DFT results

r2SCAN+rVV10 with HSE06 band edges run on Fm-3m KF(100) on Fd-3m Si(110), fit 2 finished: valence band offset (KF relative to Si) = -5.31 eV, conduction band offset (KF relative to Si) = 1.98 eV
r2SCAN+rVV10 with HSE06 band edges run on Si(100) covered by Pr2O2S(01-11) (remark: 4f levels left out) finished: valence band offset (Pr2O2S relative to Si) = -2.32 eV, conduction band offset (Pr2O2S relative to Si) = 0.440 eV
r2SCAN+rVV10 with HSE06 band edges run on Fdd2 Au2O3(010) on P63/mmc LiNbO2(0001) finished: valence band offset (Au2O3 relative to LiNbO2) = -0.963 eV, conduction band offset (Au2O3 relative to LiNbO2) = -0.821 eV
r2SCAN+rVV10 with HSE06 band edges run on Ge(110) covered by Sc2Se3(001) finished: valence band offset (Sc2Se3 relative to Ge) = -1.28 eV, conduction band offset (Sc2Se3 relative to Ge) = -0.706 eV